Fe4NbHf5 [P4/mmm] | TM | electronic DOS in a window of about ±0.2 eV centered on the Fermi energy 0.434 states/eV per atom
CuAuBa2 [Fm-3m] | DFT-PBEsol | lowest zone-center optical phonon frequency (negative if imaginary) 54.14 1/cm